Computed values

Calculations on the gas-phase oxidative addition Rh(C2H4)Cp + H2 → RhH2(C2H4)Cp with CCSD(T)//ωB97X-D3(BJ) (remark: the same calculation in ωB97M-V missed its lab check on transition metals' reaction enthalpies) yield a ΔH_rxn at 298 K of -117.7 kJ/mol.
With PBE0-D3(BJ), we obtain for the gas-phase reaction SnEtCl3 → SnHCl3 + C2H4 (remark: not checked against measurements) a HTS − H_reactants at 298 K, single step of 309.3 kJ/mol and an entropy change from reactants to transition state at 298 K and 1 bar, one step of -18 J/(mol K).